Computed values

Formula & Symmetry & Functional & Shear elastic modulus [GPa] & Young's modulus (Y) [GPa] \\
\hline
YRhTe & F-43m, No. 216 & r2SCAN+rVV10 & 50 & 131 \\
Sc7As3Se & P3m1, No. 156 & r2SCAN meta-GGA & 39 & 98 \\
Ca8Gd15MnO32 & C2/m, No. 12 & r2SCAN meta-GGA & 45 & 118 \\
SnNbS2 & P6_3/mmc, No. 194 & r2SCAN+rVV10 & 33 & 86 \\
Y3SiN4F & I4/mcm, No. 140 & r2SCAN meta-GGA & 116 & 285 \\
NaLiLa7Co4Zn4B4 & I4mm & r2SCAN+rVV10 & 30 & 74 \\
SiC2 (silicon dicarbide) & Pna2_1, No. 33 & r2SCAN meta-GGA & 203 & 480 \\
La3NdSi4O5N6 & P213 & r2SCAN meta-GGA & 56 & 148 \\